Computed values

crystal & symmetry & functional & remark & r$_{33}$^el [pm/V] & r$_{21}$^el [pm/V] & r$_{62}$^el [pm/V] & r$_{23}$^el [pm/V] & r$_{42}$^el [pm/V] & r$_{11}$^el [pm/V] \\
\hline
digallium tritelluride & Cc, monoclinic & r2SCAN and r2SCAN+rVV10 & signs depend on the cell's orientation & -10.7 & -5.24 & -5.10 & 3.73 & 3.32 & 4.11 \\